With RPBE, we obtain for pseudomorphic Mo on bare ZrN(100) (remark: the same calculation in r2SCAN+rVV10 missed its lab check on wetting) an energy per atom to add ML 1, referenced to strain-free bulk metal (negative if wetting) of 2.06 eV, an incremental formation energy per atom of layer 2 vs. unstrained bulk metal of -0.92 eV, an incremental formation energy per atom of layer 3 vs. unstrained bulk metal of 0.37 eV, a change in surface energy on adding the first monolayer, relative to the bulk metal of 3.15 J/m2 and a binding energy per atom of the first monolayer relative to free atoms (positive = bound) of 3.59 eV.

Calculations on an O atom (bonded to 3 Al at 1.68 to 1.98 Å; 2.6 Å from the defect's centre; 2.9 Å into the amorphous Al2O3 from the interface at the Ga face (0001) of GaN) at an O vacancy (charge +2; 4.8 Å into the amorphous Al2O3 from the interface at the Ga face (0001) of GaN) in a stack of Al2O3-covered GaN(0001) with PBEsol ΔSCF on HSE06 geometries (remark: atoms' shifts narrowly missed their lab check; one small model of the interface; the glass has partly ordered; includes a wider rearrangement of the stack; not converged with the cell's size) yield a ΔEB(O 1s) referenced to the average line position inside the a-Al2O3 layer without the defect of 0.59 eV and an initial-state contribution to the O 1s core-level shift relative to the mean line position inside defect-free amorphous Al2O3 of 0.67 eV.

With B2GP-PLYP-D3(BJ)//ωB97X-D3(BJ), we obtain for the gas-phase dissociative electron attachment e⁻ + Sn(OtBu)3 → Sn(OtBu)2⁻ + OtBu (remark: not checked against measurements) an Eth (thermochemical, 0 K) of 0.85 eV.

Calculations on the etch step CH3F(g) → CH3 (on 1 O) + F (on 1 Hf) (CH3F breaking its C-F bond) on clean (-111) facet of m-HfO2 (lateral cell area of 1.31 nm²) with r²SCAN+rVV10 (remark: not checked against measurements) yield a ΔE_ads before reaction (negative if bound) of -0.79 eV and a reaction energy from the separated reactants to the product of -2.07 eV.